According to DFT (r2SCAN), Li3S2 (R-3) has a volume of 17 Å³/atom.